According to DD-PBE0 on HSE06 geometries, a F–Zr defect pair (F_O–Zr_Al) in sapphire (Al2O3) (charge -1, spin 1/2, about C1 symmetry, nucleus: O with 4 Al at 1.88 to 1.98 Å, 3.3 Å from the atom with the most spin) has an isotropic part of the ¹⁷O hyperfine tensor of -39.2 MHz, an axial component of the ¹⁷O hyperfine tensor, (A∥ − A_iso)/2 of -5.06 MHz, a quadrupolar coupling constant χ of oxygen-17 of 2.31 MHz and a ∫(ρ↑ − ρ↓) dV over the atom's Voronoi cell of 0.056 electrons.